alpha-alumina (R-3c), Sn dopant on an Al site, q = -1, defect density 1×10²⁰ cm⁻³, without phonon-carrier scattering, orientational average by r²SCAN + T-matrix and Boltzmann transport (remark: this method missed its lab check on dopants that give free carriers; the defect's scattering is probably a little low; may not be converged in the phonon mesh) → drop in κ$_{lat}$ at room temperature 33 %, extra thermal resistivity at room temperature 12 m K/kW
aluminum antimonide (AlSb) (F-43m), Zn interstitial, μ$_i$ = μ$_i$(pure element) for every species by rev-vdW-DF2 with HSE06 band edges (remark: a lower state may be missing; not checked against measurements) → E$_{form}$ (E$_F$ at midgap) 1.40 eV, equilibrium charge state for a mid-gap Fermi level 0.00 e